Calculated properties

HfTiSe2S4 (space group Pm, no. 6) by r²SCAN+D4 (remark: or more) => hole effective mass in the heaviest direction 50 mₑ
Y4SnGe3O14 (space group R-3m, no. 166) by r²SCAN => hole effective mass in the heaviest direction 46.73 mₑ, energy separation between the highest and second-highest valence bands at the VBM k-point 0.34 eV, closest approach in energy of the next band to the lowest conduction band in the vicinity of the CBM 1.26 eV, minimum energy spacing between the highest and second-highest valence bands near the band edge 0.13 eV, splitting between the spin-up and spin-down conduction band minima 0.00 eV, abs(E_v↑ − E_v↓) 0.00 eV
PbIn2S4 (space group Pnma, no. 62) by r²SCAN => hole effective mass in the heaviest direction 2.45 mₑ, energy separation between the highest and second-highest valence bands at the VBM k-point 0.30 eV, closest approach in energy of the next band to the lowest conduction band in the vicinity of the CBM 0.00 eV, minimum energy spacing between the highest and second-highest valence bands near the band edge 0.00 eV, splitting between the spin-up and spin-down conduction band minima 0.00 eV, abs(E_v↑ − E_v↓) 0.00 eV
orthorhombic plumbous bromide by r²SCAN => hole effective mass in the heaviest direction 3.11 mₑ, energy separation between the highest and second-highest valence bands at the VBM k-point 0.08 eV, closest approach in energy of the next band to the lowest conduction band in the vicinity of the CBM 0.00 eV, minimum energy spacing between the highest and second-highest valence bands near the band edge 0.00 eV, direction-averaged effective mass of electrons or holes, whichever is heavier (r2SCAN) 1.85 mₑ, ⟨m*⟩(heavier carrier)/⟨m*⟩(lighter carrier) in r2SCAN 2.38